formula  system  method  remark  shortest bond length between an Hf atom of the adsorbate and an Ru atom of the surface [angstrom]
HfCl4 adsorbed on bare Ru(10-10)  coverage 1.09 per nm², intact  rev-vdW-DF2  -  2.58
HfI4 on clean RuAl(110)  adsorbed without dissociation, 1.00/nm²  rev-vdW-DF2  partly dissociated, with a bond stretched by over 18%  2.52